{"formula": "dissociative ionization of gas-phase AsH2(NCO) by electron impact to give AsH(NCO)⁺ + H + 2e⁻", "xc": "PBE0-D3(BJ)//ωB97X-D3(BJ)", "remark": "not checked against measurements", "0 K thermochemical threshold energy [eV]": 11.44}
{"formula": "formation of the TiF⁺/F⁻ ion pair in electron collisions with free TiF2 molecules", "xc": "ωB97M-V//ωB97X-D3(BJ)", "remark": "not checked against measurements", "0 K thermochemical threshold energy [eV]": 9.88}